compound; symmetry; system; theory; computed band gap [eV]
rhombohedral CuS₂Sc₅Se₆; #160; (0001)-plane biaxial strain: -0.5%; N12-SX; 1.9